Task: estimate the optB88-vdW result for SbTaBr8 [P2/m, no. 10].
Answer: lowest zone-center optical phonon frequency (negative if imaginary) -30.43 cm-1

Q: What does GGA-PBEsol give for layered α-lithium aluminate (+1.2% biaxial strain parallel to (0001))?
A: The lowest zone-center optical phonon frequency (negative if imaginary) is 244.0 cm-1 and the mean high-frequency relative permittivity is 3.133.